DFT results

According to optB88-vdW on rev-vdW-DF2 geometries, an ordered monolayer of the thiol C12H26S (R-SH → RS* + ½ H2, R = dodecyl) on bare Co(0001) surface (Γ = 3.81 molecules nm⁻², 1/cell) (remark: not checked against measurements; noisy by about 0.05 eV) has a work function of the bare surface of 5.23 eV.
According to r²SCAN+rVV10, the band of the antisymmetric C-H stretch of CH3 bonded to C (4 modes per cell) at the reacting site before the step O-SiH2(NEt2)* + H2O → O-SiH2(OH)* + HNEt2 (earlier: SiH2(NEt2)2 binds at O-H and loses NEt2 as HNEt2) on a-InGaZnO4 with 6.9 surface OH sites per nm² (supercell cross-section 1.2 nm²) (remark: one small patch, and a learned potential made the glass) has an average bond length for the stretching mode of 1.093 angstrom and a Cartesian harmonic force constant k coupling the two atoms along their bond of 29.8 eV/Å².